Computed values

With RPBE ΔSCF on r²SCAN+rVV10 geometries, we obtain for a C atom (bonded to 3 H and C; one of 4 alike) of intact adsorbed SiH3(NiPr2) on bare Mo(110) (coverage 0.89 per nm²) (remark: not checked against measurements; at best metastable, as a reacted form is lower) a C 1s binding energy shift with respect to C bound to 3 H and another C in gaseous SiH3(NiPr2) (adsorbate-free surface's work function added) of -0.84 eV.